Compound	Space group	Theory	Remark	Result
SnGa2ZnN4	I-42m, #121	HSE	-	cell volume per atom 12.4 Å3/atom
BaTe3	P-421m, #113	r²SCAN	-	density ρ 5.96 g/cc; energy relative to the most stable decomposition products 6 meV/atom; energy of cohesion 3.28 eV per atom
Al3LiSi6	Cmmm, #65	r²SCAN	-	TD-DFT optical penetration depth δp at λ = 30.4 nm 305.8 nm; TD-DFT optical penetration depth δp at λ = 58.4 nm 115.8 nm; reflectivity at 30.4 nm (TDDFT) 0.15 %; reflectivity at 58.4 nm (TDDFT) 4.6 %
(11-1) InMnRb6O6 surface	P21, #4	r²SCAN	may be polar	specific surface energy 0.34 J m⁻²